{"formula": "amorphous La0.4Y0.39Ta0.21Ox", "xc": "r2SCAN", "remark": "a learned potential made the glass", "total dielectric constant (electronic + ionic)": 22.3}
{"formula": "amorphous Hf47Al40La13 oxide", "xc": "r2SCAN", "remark": "a learned potential made the glass", "total dielectric constant (electronic + ionic)": 15.2}
{"formula": "amorphous Ge11Sb11S78", "xc": "r2SCAN", "remark": "a learned potential made the glass", "total dielectric constant (electronic + ionic)": 7.13}
{"formula": "amorphous Si0.49B0.21Sr0.15Ti0.15Ox", "xc": "r2SCAN", "remark": "a learned potential made the glass", "total dielectric constant (electronic + ionic)": 6.98}
{"formula": "amorphous Si0.58Mg0.29Y0.13Ox", "xc": "r2SCAN", "remark": "a learned potential made the glass", "total dielectric constant (electronic + ionic)": 7.23}
{"formula": "amorphous Si0.66Sr0.24B0.1Ox", "xc": "r2SCAN", "remark": "a learned potential made the glass", "total dielectric constant (electronic + ionic)": 6.19}
{"formula": "amorphous Sn0.49Zn0.37W0.14Ox", "xc": "r2SCAN", "remark": "a learned potential made the glass", "total dielectric constant (electronic + ionic)": 14.6}
{"formula": "amorphous Ge48Si16S36", "xc": "r2SCAN", "remark": "a learned potential made the glass", "total dielectric constant (electronic + ionic)": 15.7}